* rhombohedral Nb3V3Sb2 in R32, #155: r2SCAN number of electrons in occupied 5p states per Sb atom 3.5, centroid of the occupied Sb 5p PDOS (EF = 0) -4.31 eV
* orthorhombic Nb2VW3Mo6 in Immm, #71: r2SCAN N(EF) with SOC 0.45 per eV per atom
* hexagonal Mg3NiIr2In3 in P-62m, #189: r2SCAN bulk modulus B 110 GPa
* monoclinic La3AuC in C2/m, #12: r2SCAN volume dependence of the magnetic moment, ∂ln m/∂ln V 2.76, incompressibility K 46.5 GPa
* monoclinic SrBiO3: r2SCAN second-order elastic constant C46 4.8 GPa
* C14H13NO6Zn in P-1: r2SCAN+rVV10 shifted to the HSE06 gap energy at which direct absorption first reaches 1 per micrometre 4.04 eV, theoretical E_onset − Eg 0.04 eV, energy at which direct absorption first reaches 10 per micrometre 4.26 eV, direct optical absorption coefficient α at λ = 589 nm 0.00 per μm, theoretical maximum power conversion efficiency of a 0.5 μm thick solar cell from direct absorption 0.0 %
* orthorhombic SrRh2Si2 in Fddd, #70: r2SCAN bare Drude plasma energy 2.55 eV, lowest unscreened intraband plasma energy over electric-field directions 1.51 eV, lowest plasmon excitation energy 15.40 eV, negative of the ratio of the real to the imaginary part of the permittivity at 633 nm 0.06, total solar absorptance of an opaque surface 50 %, luminous transmittance T_lum for a 10 nm thin film 44 %
* monoclinic PdAg6Au5 in C2/m, #12: r2SCAN ε2 at 3 eV excluding the intraband (Drude) term 5.8, ε2 at 5 eV excluding the intraband (Drude) term 4.6
* hexagonal Hf3Ti2Sn3 in P63/mcm, #193: r2SCAN second-order elastic constant C11 214 GPa, second-order elastic constant C12 124 GPa, second-order elastic constant C13 47.2 GPa, second-order elastic constant C33 253 GPa, second-order elastic constant C44 55.4 GPa
* CuTc2O8 in P-1: r2SCAN+rVV10 E_above_hull 0.0 meV/atom, cohesive energy of the solid 5.00 eV per atom, calculated density 4.13 g cm⁻³
* monoclinic C15H12FN3O in P21, #4: r2SCAN+SOC spin-orbit-induced spin splitting in the valence band 0.00 meV, conduction-band spin splitting 0.00 meV
* CaCo2SiC in Cmcm: r2SCAN ρ × λ (worst axis) 18.5 ×10⁻¹⁶ Ω m²
* orthorhombic ThRu2P2 in Pnma, #62: r2SCAN number of electrons in occupied 3p states per P atom 3.3, centre of gravity of the occupied P 3p states with respect to the top of the valence band -5.00 eV
* monoclinic YBiI6 in C2, #5: r2SCAN+rVV10 theoretical smallest same-k valence-to-conduction gap with SOC 2.11 eV
* C7H4INO4 in P21/c: r2SCAN+rVV10 number of electrons in occupied 2p states per C atom 2.5, centre of gravity of the occupied C 2p states with respect to the top of the valence band -5.29 eV, number of electrons in occupied 1s states per H atom 0.6, centre of gravity of the occupied H 1s states with respect to the top of the valence band -6.52 eV, number of electrons in occupied 2p states per O atom 4.4, centre of gravity of the occupied O 2p states with respect to the top of the valence band -4.26 eV
* orthorhombic Fe4CoIr5 in Pmmm, #47: r2SCAN elastic shear modulus 113 GPa, Young's modulus E 294 GPa, Poisson ratio (ν) 0.31, calculated density 15.6 g cm⁻³, incompressibility K 252 GPa, universal anisotropy index (5G_V/GR + KV/KR − 6) 1.7
* monoclinic Na2NiOsO6 in P21/c, #14: r2SCAN+U heat of formation -1.44 eV per atom
* orthorhombic NaCu2NbS4 in Ama2, #40: HSE06 theoretical band gap 2.70 eV
* LiPuOSe in P4/nmm: r2SCAN valence band effective density of states Nv at 300 K 5.5e+20 per cm³, energy offset ΔE to the next same-spin valence band 0.00 eV, absolute VBM↑–VBM↓ separation 2.02 eV
* tetragonal Sr2Pt3GaGe4 in P-4m2, #115: r2SCAN heat of formation -0.76 eV per atom
* tetragonal Mg30MnCrO32 in P4/mmm, #123: HSE06 largest absolute integrated magnetization in any Mn atomic sphere 4.21 μ_B, largest absolute integrated magnetization in any Cr atomic sphere 3.18 μ_B
* tetragonal Ca2LaZn3 in P4/mmm, #123: r2SCAN bulk modulus B 39 GPa
* RbMnP2S7 in C2: r2SCAN+rVV10 Fermi-level density of states 0.096 per eV per atom
* YbHgF4 in P4/mmm: r2SCAN number of electrons in occupied 2p states per F atom 5.6, centroid of the occupied F 2p PDOS (EF = 0) -5.51 eV